First-principles data

Crystal & Case & Functional & Remark & Result \\
\hline
*CH$_{2}$CNCCH$_{2}$ → *CH$_{2}$CNCCH + *H on the Co/Si-terminated CoSi$_{2}$(110) facet & - & r2SCAN+rVV10//rev-vdW-DF2 & the same calculation in rev-vdW-DF2 missed its lab check & activation energy (E$_{a}$) relative to the adsorbed reactant state 0.85 eV \\
the reaction Mo(C6H6)2* → Mo(cyclo[CCHCHCHCHCH])(C6H6)* + H* on Si-terminated tetragonal MoSi2(112) precovered with 3.6 N(CH3)2 per nm² & 1.65 nm² cell & RPBE//rev-vdW-DF2 & the surface itself rearranges; the reactant is unbound in this method, so this means little & activation energy (E$_{a}$) relative to the adsorbed reactant state 2.87 eV \\
the reaction Zn(C2H5)2* → Zn(C2H5)* + C2H5* on Mo(110) precovered with 8.0 Cl per nm² & 1.12 nm² cell & r2SCAN+rVV10//rev-vdW-DF2 & the same calculation in rev-vdW-DF2 missed its lab check on clean surfaces' barriers; the layer rearranges into a higher form than its reference, and a lower one may exist; the saddle has no imaginary mode on a rigid slab & activation energy (E$_{a}$) relative to the adsorbed reactant state 0.35 eV \\
SiH$_{3}$N(CH$_{3}$)$_{2}$* → N(CH$_{3}$)$_{2}$* + SiH$_{3}$* on C54-TiSi$_{2}$(111) (Si-terminated) with 5.9 I/nm² preadsorbed & 1.36 nm² cell & rev-vdW-DF2 & this method missed its lab check on clean surfaces' barriers; an adsorbed state may be short-lived; the layer has a lower arrangement that the search missed; the surface itself rearranges & activation energy (E$_{a}$) relative to the adsorbed reactant state 0.53 eV \\
reaction Rh(CH$_{2}$CHCH$_{2}$)(CO)$_{2}$* → Rh(CH$_{2}$CHCH$_{2}$)(CO)* + CO* on Al/Rh-terminated RhAl(110) precovered with 2.0 CH$_{3}$CH(CH$_{2}$)CH$_{3}$ per nm² & 1.01 nm² cell & optB88-vdW//rev-vdW-DF2 & the same calculation in rev-vdW-DF2 missed its lab check on clean surfaces' barriers; the layer rearranges into a higher form than its reference, and a lower one may exist & activation energy (E$_{a}$) relative to the adsorbed reactant state 0.26 eV; transition-state level on the energy profile, with the gas-phase reactant as zero -2.83 eV; transition-state destabilization relative to the clean surface, both energies referenced to the gas (positive = less stable) -0.20 eV \\
(CH3)2NNH2* → CH3N(CH2)NH2* + H* on acac-precovered Ir(111) (3.1 acac/nm²) & 1.61 nm² cell, acac: acetylacetonate & optB88-vdW//rev-vdW-DF2 & the same calculation in rev-vdW-DF2 missed its lab check on clean surfaces' barriers; the layer has a lower arrangement that the search missed; the layer rearranges into a higher form than its reference, and a lower one may exist; the search may have missed a lower arrangement of the layer & activation energy (E$_{a}$) relative to the adsorbed reactant state 1.15 eV; transition-state level on the energy profile, with the gas-phase reactant as zero 0.60 eV \\
*HfI$_{4}$ → *HfI$_{3}$ + *I on the Hf/N-terminated HfN(100) facet & - & RPBE//rev-vdW-DF2 & - & activation energy (E$_{a}$) relative to the adsorbed reactant state 0.63 eV; transition-state level on the energy profile, with the gas-phase reactant as zero -2.10 eV \\
dmap dissociation from adsorbed Al(C$_{2}$H$_{5}$)$_{2}$(dmap) on Al-terminated Ni$_{2}$Al$_{3}$(10$\bar{1}$1) & dmap: 1-dimethylamino-2-propoxide & RPBE//rev-vdW-DF2 & - & activation energy (E$_{a}$) relative to the adsorbed reactant state 0.34 eV; transition-state level on the energy profile, with the gas-phase reactant as zero 0.04 eV \\
reaction Rh(acac)(CO)2* → Rh(CH3C(O)CHC(CH2)O)(CO)2* + H* on Rh(211) precovered with 11.2 H per nm² & 1.78 nm² cell, acac: acetylacetonate & r2SCAN+rVV10//rev-vdW-DF2 & the same calculation in rev-vdW-DF2 missed its lab check on clean surfaces' barriers; the barrier may be too high, as the path starts above the reactants' lowest state; the slab's lower magnetic state isn't used & activation energy (E$_{a}$) relative to the adsorbed reactant state 0.80 eV; transition-state level on the energy profile, with the gas-phase reactant as zero -2.95 eV; transition-state destabilization relative to the clean surface, both energies referenced to the gas (positive = less stable) 1.34 eV \\
reaction CH2C* → CH2* + C* on Al-terminated D023-ZrAl3(110) & - & r2SCAN+rVV10//rev-vdW-DF2 & the same calculation in rev-vdW-DF2 missed its lab check & activation energy (E$_{a}$) relative to the adsorbed reactant state 1.64 eV \\
the reaction Si3H8* → SiH3SiH2SiH2* + H* on Co/Si-terminated CoSi(100) precovered with 0.6 iPr-dad per nm² & 1.56 nm² cell, iPr-dad: 1,4-diisopropyl-1,4-diazabutadiene & r2SCAN+rVV10//rev-vdW-DF2 & the same calculation in rev-vdW-DF2 missed its lab check on clean surfaces' barriers; an adsorbate has partly split; an adsorbed state may be short-lived; it may split as it lands; the slab's lower magnetic state isn't used & activation energy (E$_{a}$) relative to the adsorbed reactant state 0.55 eV \\
*AlH$_{3}$F → *AlH$_{3}$ + *F on the Al/Ru-terminated RuAl(110) facet & - & RPBE//rev-vdW-DF2 & the top lies below the separated reactants or products & activation energy (E$_{a}$) relative to the adsorbed reactant state 0.47 eV \\
elementary step CO$_{2}$* → CO* + O* on CO-precovered Ru(10$\bar{1}$5) (8.9 CO/nm²) & 1.35 nm² cell & rev-vdW-DF2 & this method missed its lab check on clean surfaces' barriers; the layer rearranges into a higher form than its reference, and a lower one may exist; the search may have missed a lower arrangement of the layer & activation energy (E$_{a}$) relative to the adsorbed reactant state 0.71 eV; activation energy of the reverse reaction from the separately adsorbed products 1.15 eV; transition-state destabilization relative to the clean surface, both energies referenced to the gas (positive = less stable) 0.94 eV \\
the reaction H2* → 2 H* on Si-terminated PtSi(011) (axes b < a < c) precovered with 5.1 H per nm² & 1.58 nm² cell & optB88-vdW//rev-vdW-DF2 & the same calculation in rev-vdW-DF2 missed its lab check on clean surfaces' barriers & activation energy (E$_{a}$) relative to the adsorbed reactant state 0.84 eV; activation energy of the reverse reaction from the separately adsorbed products 0.58 eV; transition-state level on the energy profile, with the gas-phase reactant as zero 0.77 eV; transition-state destabilization relative to the clean surface, both energies referenced to the gas (positive = less stable) 0.34 eV \\
Al–(Me-amd) bond cleavage in Al(Me-amd)(C$_{2}$H$_{5}$)$_{2}$* on Al-terminated NiAl(100), giving Al(C$_{2}$H$_{5}$)$_{2}$* + Me-amd* & Me-amd: N,N'-dimethylacetamidinate & optB88-vdW//rev-vdW-DF2 & the same calculation in rev-vdW-DF2 missed its lab check; a bond is so stretched that an adsorbate may be little more than its pieces & activation energy (E$_{a}$) relative to the adsorbed reactant state 0.79 eV \\
the reaction SiH2Br* → SiH2* + Br* on Si-terminated Mo5Si3(110) & - & RPBE//rev-vdW-DF2 & - & activation energy (E$_{a}$) relative to the adsorbed reactant state 0.89 eV \\